Relaxed structures from a DFT study of the aqueous cleavage of the Sn-O bond of Sn(OH)3-OZn(OH)(H2O)2 (a cluster model of an oxide of In, Ga, Zn or Sn, such as IGZO or ITO) by F⁻; 3 further explicit waters

They can include metastable forms and fragments. Learned potentials proposed many of the starting structures.

An intermediate (1 F, 14 H, 10 O, 1 Sn and 1 Zn atoms, charge -1, singlet), relaxed in B3LYP-D4 in a continuum of water:
27
pbc="F F F"
O 3.251 0.433 2.066
Zn 1.784 0.179 0.845
O 2.042 -0.131 -1.202
O 1.512 2.345 0.424
O -0.215 0.088 1.11
Sn -1.624 -0.921 -0.105
O -0.418 -0.537 -1.767
O -0.593 -2.63 0.45
O -2.57 0.885 -0.487
F -2.792 -1.092 1.573
O -2.937 -2.069 -1.196
O -0.82 2.864 -0.806
O 1.867 -2.009 1.067
H 3.405 1.379 2.2
H 1.086 -0.331 -1.514
H 2.548 -0.94 -1.373
H 2.212 2.699 -0.145
H 0.656 2.542 -0.048
H -0.587 -1.191 -2.463
H -0.693 -3.327 -0.216
H -3.213 1.076 0.213
H -0.562 0.967 1.324
H -3.565 -1.496 -1.662
H -1.228 3.671 -0.458
H -1.5 2.14 -0.662
H 2.014 -2.262 1.991
H 0.938 -2.333 0.839

The reactants' complex (1 F, 14 H, 10 O, 1 Sn and 1 Zn atoms, charge -1, singlet), relaxed in B3LYP-D4 in a continuum of water:
27
pbc="F F F"
O -0.689 3.334 1.134
Zn 0.625 -0.803 -1.051
O 2.206 -0.077 0.053
O 1.863 -2.398 -1.76
O -0.45 0.83 -0.468
Sn -1.067 1.334 1.516
O -1.534 1.788 3.479
O -3.021 1.434 0.822
O -1.412 -0.694 1.937
F 1.637 -2.021 -4.23
O -0.551 -2.114 0.001
O 0.952 0.991 1.989
O 0.08 -0.522 -3.025
H -0.08 -2.891 0.339
H 2.824 -0.754 0.367
H 1.771 0.345 0.887
H 1.886 -2.336 -2.774
H 2.781 -2.327 -1.459
H -1.45 2.743 3.623
H -3.281 2.363 0.734
H -2.356 -0.849 2.089
H -1.195 0.983 -1.068
H -0.926 -1.606 0.815
H -0.455 3.449 0.201
H 1.023 0.467 2.801
H 0.695 -1.071 -3.637
H 0.122 0.401 -3.317
